Computed values

## amorphous In-Ga-Zn oxide (In:Ga:Zn = 2:1:2), O atom (bonded to 2 In and 2 Zn; to 1 In and 2 Zn without the defect; 2.83 Å from the defect) at an O vacancy holding one H (charge -1; as H on metal; the missing O was bonded to 2 In and 2 Zn; nearest metals In at 2.2 Å, In at 2.2 Å, Zn at 2.5 Å, Zn at 2.9 Å and Zn at 3.0 Å)
LAK on r2SCAN geometries results
remark: such values missed their lab check; a learned potential made the glass; it may ionize in a larger cell; metals trap two of the electrons, and in HSE06 such forms are almost never as stable as charge +1; includes a lasting rearrangement of the glass
¹⁷O quadrupole coupling constant (C_Q): -1.72 MHz

## a-In–Ga–Zn–O with cation ratio In:Ga:Zn = 1:4:1, O atom (bonded to 3 Ga; 3.00 Å from the defect) at an O vacancy holding one H (charge +1; as H on metal; the missing O was bonded to 3 Ga; nearest metals Ga at 1.8 Å, Ga at 2.3 Å, Ga at 2.8 Å, Ga at 3.0 Å and Ga at 3.1 Å)
HSE06 on r2SCAN geometries results
remark: such values missed their lab check; a learned potential made the glass
¹⁷O quadrupole coupling constant (C_Q): 5.80 MHz

## amorphous form of InGaZnO4, O atom (bonded to 1 In, 2 Ga and 1 Zn; 3.17 Å from the defect) at an O vacancy holding one H (charge -1; as H on metal; the missing O was bonded to 1 In, 1 Ga and 2 Zn; nearest metals Ga at 1.7 Å, Zn at 2.0 Å, Zn at 2.4 Å, In at 3.1 Å and Ga at 3.2 Å)
LAK on r2SCAN geometries results
remark: such values missed their lab check; a learned potential made the glass; it may ionize in a larger cell; metals trap two of the electrons, and in HSE06 such forms are almost never as stable as charge +1
¹⁷O quadrupole coupling constant (C_Q): -2.23 MHz

## a-In–Ga–Zn–O with cation ratio In:Ga:Zn = 3:1:1, O atom (bonded to 2 In and 1 Zn; 3.24 Å from the defect) at an O vacancy holding one H (charge -1; as H on metal; the missing O was bonded to 3 In; nearest metals In at 1.8 Å, In at 2.0 Å, In at 2.5 Å, Zn at 2.6 Å and In at 3.6 Å)
r2SCAN results
remark: such values missed their lab check; a learned potential made the glass; metals trap two of the electrons, and in HSE06 such forms are almost never as stable as charge +1
¹⁷O quadrupole coupling constant (C_Q): -4.84 MHz
quadrupole asymmetry parameter η: 0.81

## a-In–Ga–Zn–O with cation ratio In:Ga:Zn = 1:1:2, O atom (bonded to 1 In, 1 Ga and 2 Zn; 2.95 Å from the defect) at interstitial H (charge -1; as H on metal; nearest metals Zn at 1.7 Å, Zn at 1.8 Å, Ga at 2.2 Å, Zn at 2.9 Å and Zn at 3.1 Å)
LAK on r2SCAN geometries results
remark: such values missed their lab check; a learned potential made the glass; usually not the lowest form at this charge; includes a lasting rearrangement of the glass
¹⁷O quadrupole coupling constant (C_Q): 2.22 MHz

## amorphous form of In2O3, O atom (bonded to 4 In at 2.11 to 2.34 Å), quenched sample no. 3, free of defects
HSE06 on r2SCAN geometries results
remark: such values missed their lab check; a learned potential made the glass
¹⁷O quadrupole coupling constant (C_Q): -1.92 MHz

## a-In–Ga–Zn–O with cation ratio In:Ga:Zn = 10:1:1, O atom (bonded to 3 In and 1 Zn; 3.04 Å from the defect) at interstitial H (charge -1; as H on metal; nearest metals In at 1.7 Å, In at 2.2 Å, Zn at 2.3 Å, Zn at 3.4 Å and In at 3.5 Å)
HSE06 on r2SCAN geometries results
remark: such values missed their lab check; a learned potential made the glass; usually not the lowest form at this charge; includes a lasting rearrangement of the glass
¹⁷O quadrupole coupling constant (C_Q): 2.16 MHz

## amorphous form of Ga2O3, O atom (bonded to 3 Ga; 3.35 Å from the defect) at an O vacancy holding two H (charge +2; as one H on metal and a hydroxyl; the missing O was bonded to 4 Ga; nearest metals Ga at 1.8 Å, Ga at 2.1 Å, Ga at 2.2 Å, Ga at 2.4 Å and Ga at 3.3 Å)
LAK on r2SCAN geometries results
remark: such values missed their lab check; a learned potential made the glass
¹⁷O quadrupole coupling constant (C_Q): 6.23 MHz

## a-In–Ga–Zn–O with cation ratio In:Ga:Zn = 3:1:2, O atom (bonded to 2 In and 1 Zn at 2.01 to 2.14 Å), quenched sample no. 7, free of defects
HSE06 on r2SCAN geometries results
remark: such values missed their lab check; a learned potential made the glass; the sign means little, as η is near 1
¹⁷O quadrupole coupling constant (C_Q): 3.36 MHz

## amorphous In-Ga-Zn oxide (In:Ga:Zn = 4:1:1), O atom (bonded to 3 In at 2.14 to 2.19 Å), defect-free, quenched sample 4
r2SCAN with semicore states results
remark: such values missed their lab check; a learned potential made the glass
¹⁷O quadrupole coupling constant (C_Q): -1.73 MHz

## amorphous In-Zn-O with In:Zn = 1:1, O atom (bonded to 1 In and 3 Zn; 3.09 Å from the defect) at an O vacancy holding one H (charge +1; as H on metal; the missing O was bonded to 4 In; nearest metals In at 2.1 Å, In at 2.2 Å, In at 2.8 Å, Zn at 3.2 Å and In at 3.2 Å)
r2SCAN results
remark: such values missed their lab check; a learned potential made the glass; includes a lasting rearrangement of the glass
¹⁷O quadrupole coupling constant (C_Q): 3.84 MHz
quadrupole asymmetry parameter η: 0.80

## amorphous Ga-Zn-O with Ga:Zn = 5:1, O atom (bonded to 2 Ga and 1 Zn; to 3 Ga without the defect; 3.89 Å from the defect) at interstitial H (charge +1; as a hydroxyl; nearest metals Ga at 2.5 Å, Ga at 2.5 Å, Zn at 2.5 Å, Zn at 2.5 Å and Ga at 2.6 Å)
HSE06 on r2SCAN geometries results
remark: such values missed their lab check; a learned potential made the glass; includes a lasting rearrangement of the glass; the sign means little, as η is near 1
¹⁷O quadrupole coupling constant (C_Q): -5.10 MHz

## amorphous Ga-Zn-O with Ga:Zn = 1:2, O atom (bonded to 4 Zn; 2.86 Å from the defect) at an O vacancy holding two H (charge 0; as two H on metals; the missing O was bonded to 1 Ga and 3 Zn; nearest metals Zn at 1.6 Å, Ga at 1.9 Å, Zn at 1.9 Å, Zn at 3.0 Å and Zn at 3.2 Å)
LAK on r2SCAN geometries results
remark: such values missed their lab check; a learned potential made the glass
¹⁷O quadrupole coupling constant (C_Q): 1.58 MHz

## a-In–Ga–Zn–O with cation ratio In:Ga:Zn = 2:1:1, O atom (bonded to 2 In, 1 Ga and 1 Zn; 3.19 Å from the defect) at interstitial H (charge -1; as a hydroxyl; nearest metals Ga at 2.4 Å, Zn at 2.5 Å, In at 2.6 Å, Zn at 2.7 Å and Ga at 3.1 Å)
r2SCAN results
remark: such values missed their lab check; a learned potential made the glass; metals trap two of the electrons, and in HSE06 such forms are almost never as stable as charge +1; includes a lasting rearrangement of the glass
¹⁷O quadrupole coupling constant (C_Q): 2.30 MHz
quadrupole asymmetry parameter η: 0.71

## amorphous In-Ga-Zn oxide (In:Ga:Zn = 5:1:6), O atom (bonded to 1 In and 3 Zn; 3.35 Å from the defect) at an O vacancy (charge +2; the missing O was bonded to 2 In and 1 Ga; nearest metals In at 2.2 Å, Ga at 2.5 Å, Zn at 3.2 Å, Zn at 3.3 Å and In at 3.3 Å)
HSE06 on r2SCAN geometries results
remark: such values missed their lab check; a learned potential made the glass; includes a lasting rearrangement of the glass
¹⁷O quadrupole coupling constant (C_Q): 3.82 MHz

## amorphous In-Ga-Zn oxide (In:Ga:Zn = 1:3:2), O atom (bonded to 1 In and 3 Zn at 1.97 to 2.12 Å), defect-free, quenched sample 1
HSE06 on r2SCAN geometries results
remark: such values missed their lab check; a learned potential made the glass
¹⁷O quadrupole coupling constant (C_Q): 1.54 MHz

## amorphous In-Zn-O with In:Zn = 1:5, O atom (bonded to 2 In and 2 Zn; 3.01 Å from the defect) at an O vacancy holding two H (charge 0; as two H on metals; the missing O was bonded to 3 In; nearest metals In at 2.0 Å, In at 2.3 Å, In at 2.8 Å, Zn at 3.5 Å and Zn at 3.6 Å)
r2SCAN results
remark: such values missed their lab check; a learned potential made the glass
¹⁷O quadrupole coupling constant (C_Q): 1.03 MHz
quadrupole asymmetry parameter η: 0.87

## amorphous In-Zn oxide (In:Zn = 2:1), O atom (bonded to 3 In; 1.85 Å from the defect) at interstitial H (charge +1; as a hydroxyl; nearest metals In at 2.6 Å, Zn at 2.6 Å, In at 2.7 Å, In at 3.1 Å and In at 3.2 Å)
LAK on r2SCAN geometries results
remark: such values missed their lab check; a learned potential made the glass; includes a lasting rearrangement of the glass
¹⁷O quadrupole coupling constant (C_Q): 3.80 MHz

## amorphous In-Ga oxide (In:Ga = 1:2), O atom (bonded to 2 In and 1 Ga; 3.94 Å from the defect) at interstitial H (charge +1; as a hydroxyl; nearest metals Ga at 2.4 Å, In at 2.5 Å, Ga at 2.6 Å, In at 2.7 Å and Ga at 2.8 Å)
r2SCAN results
remark: such values missed their lab check; a learned potential made the glass
¹⁷O quadrupole coupling constant (C_Q): 5.57 MHz
quadrupole asymmetry parameter η: 0.84

## amorphous In-Ga-Zn oxide (In:Ga:Zn = 1:3:6), O atom (bonded to 1 Ga and 2 Zn at 1.78 to 1.97 Å), defect-free, quenched sample 2
LAK on r2SCAN geometries results
remark: such values missed their lab check; a learned potential made the glass
¹⁷O quadrupole coupling constant (C_Q): 4.55 MHz

## amorphous In-Zn-O with In:Zn = 1:3, O atom (neighbours Zn at 2.06 Å (which has 3 O), Zn at 2.08 Å (4 O), Zn at 2.09 Å (5 O), In at 2.14 Å (5 O); 2.6 Å from the defect) at an O vacancy holding one H (charge +1; as H on metal; the missing O was bonded to 1 In and 3 Zn; nearest metals Zn at 2.0 Å, Zn at 2.0 Å, In at 2.4 Å, Zn at 2.4 Å and Zn at 3.2 Å)
r2SCAN results
remark: such values missed their lab check; a learned potential made the glass
¹⁷O quadrupole coupling constant (C_Q): 5.04 MHz
quadrupole asymmetry parameter η: 0.53

## amorphous Ga-Zn-O with Ga:Zn = 1:5, O atom (bonded to 1 Ga and 2 Zn; 3.54 Å from the defect) at an O vacancy holding two H (charge 0; as two H on metals; the missing O was bonded to 4 Zn; nearest metals Zn at 1.7 Å, Zn at 1.8 Å, Zn at 2.8 Å, Zn at 2.9 Å and Zn at 3.7 Å)
r2SCAN results
remark: such values missed their lab check; a learned potential made the glass; the sign means little, as η is near 1
¹⁷O quadrupole coupling constant (C_Q): -5.18 MHz
quadrupole asymmetry parameter η: 0.91

## amorphous Ga-Zn-O with Ga:Zn = 2:1, O atom (bonded to 3 Ga; 3.23 Å from the defect) at an O vacancy holding one H (charge +1; as H on metal; the missing O was bonded to 2 Ga and 1 Zn; nearest metals Ga at 1.8 Å, Zn at 2.2 Å, Ga at 2.8 Å, Ga at 3.1 Å and Ga at 3.3 Å)
HSE06 on r2SCAN geometries results
remark: such values missed their lab check; a learned potential made the glass
¹⁷O quadrupole coupling constant (C_Q): 6.13 MHz

## amorphous In-Ga-O with In:Ga = 1:1, O atom (bonded to 3 In and 1 Ga at 1.96 to 2.21 Å), quenched sample no. 3, free of defects
r2SCAN with semicore states results
remark: such values missed their lab check; a learned potential made the glass
¹⁷O quadrupole coupling constant (C_Q): 2.97 MHz